At the RPBE on r²SCAN+rVV10 geometries level, (001)-oriented polar orthorhombic Hf₀.₅Zr₀.₅O₂ (space group Pca2_1) between short-circuited (110)-oriented tungsten electrodes (8 cation monolayers, ordered alloy, bcc W electrodes strained to the film's in-plane lattice, abrupt single-domain, P up relative to a cubic fluorite reference, one H added between cation planes 7 and 8 numbered from the bottom, 1 per 79 Å², neutral supercell) (remark: not checked against measurements) shows a formation energy of the added H (relative to H2 at 0 K, uncorrected) of 0.97 eV.